DFT results

Calculations on SrNi₂Si₂N (Fmmm) with DFT-PBEsol yield a density of states within about 0.4 eV of the Fermi energy of 0.351 states/eV per atom. With DFT (r2SCAN), we obtain for Ga₇P₅As₂ (R3m) a directional harmonic mean hole mass ⟨1/m_h*⟩⁻¹ of 0.243 m0. Calculations on Nd2AuZnSi2 (P-6m2) (at 2 GPa) with WC yield a density of states within about 0.2 eV of the Fermi energy of 1.561 states/eV per atom, a spin polarization near the Fermi level of 86.50 % and a maximum spin magnetic moment on a single atom of 3.598 μB. With optB86b-vdW, we obtain for NiPSe₃ (nickel phosphorus triselenide) (C2/m) (+2.4% biaxial strain in the (001) plane) (remark: not the ground state) a magnetization M of 0.32 μ_B/atom.